First-principles data

Within r2SCAN+rVV10, beta-zirconium nitride bromide is found to have a 11 component of the elastic stiffness tensor in Voigt notation of 173 GPa, a 12 component of the elastic stiffness tensor in Voigt notation of 72.8 GPa, a 13 component of the elastic stiffness tensor in Voigt notation of 16.1 GPa, a 33 component of the elastic stiffness tensor in Voigt notation of 48.5 GPa, a 44 component of the elastic stiffness tensor in Voigt notation of 10.2 GPa and a 14 component of the elastic stiffness tensor in Voigt notation of 0.4 GPa.
Within r2SCAN + SOC, Sc5CoPt4 [P4/mmm] is found to have a local orbital moment on Co for spin quantisation along the c axis of 0.048 μ_B and an orbital moment μ_L of Co for spins parallel to the a axis of 0.051 μ_B.
Within DFT (r2SCAN), TiV6Al2 [C2/m, no. 12] is found to have a bare plasma frequency ω_pl of 1.49 eV, an rms band velocity at the Fermi level of 1.54 ×10⁵ m/s, a resistivity–mean free path product (ρλ) of 37.4 ×10⁻¹⁶ Ω m², a plasma frequency along the direction where it is lowest of 1.41 eV, a maximum plasma energy ħω_p of 1.58 eV and an electrical resistivity times electron mean free path (ρ·λ) for transport along the best axis of 33.4 ×10⁻¹⁶ Ω m².
C24H30N8NiO12 [P-1, no. 2] was studied in r2SCAN+rVV10, where its heat of formation equals -0.24 eV/atom.
Ca2Bi [I4/mmm, no. 139] was studied in hybrid DFT (HSE06), where its calculated E_g equals 0.46 eV.
KAlP2O7 [P21/c, no. 14] was studied in DFT (r2SCAN), where its Bader volume averaged over K sites equals 19.5 Å³, its Bader volume averaged over Al sites equals 3.2 Å³, its Bader volume averaged over P sites equals 2.8 Å³ and its Bader volume averaged over O sites equals 15.2 Å³.
CdOsBr6 [C2/m, no. 12] was studied in r2SCAN+rVV10, where its magnitude of the Os spin magnetic moment with spin-orbit coupling equals 1.11 μ_B.
Within r2SCAN+rVV10, C14H14O3S [P-1, no. 2] is found to have a calculated direct band gap of 2.82 eV.
BaSrMg2In2 [P-3m1, no. 164] was studied in DFT (r2SCAN), where its average QTAIM charge of Ba equals 1.22 e, its average QTAIM charge of Sr equals 1.25 e, its average QTAIM charge of Mg equals 1.04 e and its average QTAIM charge of In equals -2.27 e.
Ra4YMn3O12 [R-3m, no. 166] was studied in r2SCAN+U, where its average QTAIM charge of Ra equals 1.65 e, its average QTAIM charge of Y equals 2.20 e, its average QTAIM charge of Mn equals 1.97 e and its average QTAIM charge of O equals -1.23 e.
Within r2SCAN+rVV10, K3U3GeS8 [R-3m, no. 166] is found to have a heat of formation of -1.56 eV/atom.
Zr4InPN2 [P-6m2, no. 187] was studied in DFT (r2SCAN), where its indium electric field gradient (V_zz) equals -25.8 ×10²¹ V/m², its electric field gradient asymmetry η at the indium nucleus equals 0.00, its magnitude of the In quadrupole coupling constant equals 482 MHz, its highest nuclear quadrupole resonance frequency of indium equals 80.3 MHz, its phosphorus electric field gradient (V_zz) equals -0.08 ×10²¹ V/m² and its electric field gradient asymmetry η at the phosphorus nucleus equals 0.00.
Cs2UBr4F2 [C2/m] was studied in r2SCAN+U, where its shortest U–F distance equals 2.08 Å, its shortest U–Br distance equals 2.85 Å and its shortest Cs–F distance equals 3.17 Å.
Within DFT (r2SCAN), RbCaF3 [Pm-3m] is found to have an electron effective mass m_n* (density of states) of 0.51 m_e, a conduction band effective density of states N_c at 300 K of 9.2e+18 cm^-3, an energy separation to the next conduction band of 2.18 eV, a valence-band hole effective mass of 5.2 m_e, a valence-band density-of-states effective mass of 17 m_e and an effective valence band density of states (300 K) of 1.8e+21 cm^-3.
Within r2SCAN+U+rVV10, Li2PbMoCl8 [P-1, no. 2] is found to have a shortest Li–Cl distance of 2.32 Å, a shortest Mo–Cl distance of 2.36 Å and a shortest Pb–Cl distance of 2.83 Å.
Pa3P4 [I-43d] was studied in DFT (r2SCAN), where its color coordinate L* equals 76, its CIELAB red-green coordinate a* equals -6, its CIELAB b* equals 1 and its CIE 1976 a,b chroma equals 6.
Within DFT (r2SCAN), La3Ga2 [C2/c, no. 15] is found to have a total magnetic moment per atom of 0.12 μB per atom.
PdAg3 [Pm-3m, no. 221] was studied in DFT (r2SCAN), where its electron occupation of the 4d subshell per palladium atom equals 9.6, its band center ε_4d − E_F of occupied Pd states equals -1.99 eV, its electron occupation of the 4d subshell per silver atom equals 9.9 and its band center ε_4d − E_F of occupied Ag states equals -4.47 eV.
Cs3NaIn2Br6 [C2/m, no. 12] was studied in r2SCAN+rVV10 shifted to the HSE06 gap, where its refractive index in the long-wavelength limit equals 1.86, its high-frequency dielectric constant ε_∞ equals 3.46, its real part of the complex refractive index at 589 nm equals 1.93, its zero-frequency electronic birefringence Δn(0) equals 0.023, its optical birefringence at 589 nm equals 0.019 and its Abbe number equals 17.
Pt9AuSn2 [P4/mmm, no. 123] was studied in DFT (r2SCAN), where its bare Drude plasma energy equals 4.21 eV, its smallest principal value of unscreened ħω_p equals 3.38 eV, its energy of the lowest plasmon mode equals 23.26 eV, its Q_LSP (−ε′/ε″) at 633 nm equals 0.30, its fraction of incident sunlight absorbed by an opaque specimen equals 37 % and its daylight transmittance of a 10 nm film equals 17 %.
Within DFT (r2SCAN), Sc4Ru2PtSn [R-3m, no. 166] is found to have a volume-specific absorption cross-section σ_abs/V of a small sphere in H₂O (400–700 nm) of 16 μm²/μm³ and a volume-specific absorption cross-section σ_abs/V of a small sphere in H₂O (700–1350 nm) of 6.3 μm²/μm³.
Within DFT (r2SCAN), Bi2ZnO4 [C2/m, no. 12] is found to have an electron eff. mass (8° off the (100) normal) of 0.37 m_e, an electron effective mass along [010] of 0.43 m_e and an electron effective mass m_e* at 8° from c of 1.6 m_e.
ordered W0.5Mo0.5 [P4/nmm, no. 129] was studied in DFT (r2SCAN), where its shortest W–Mo distance equals 2.73 Å and its Mo–Mo nearest-neighbor distance equals 2.74 Å.
Within DFT (r2SCAN), Ba7Sn3N2 [Cmmm, no. 65] is found to have an atomic volume of 34.0 A^3/atom.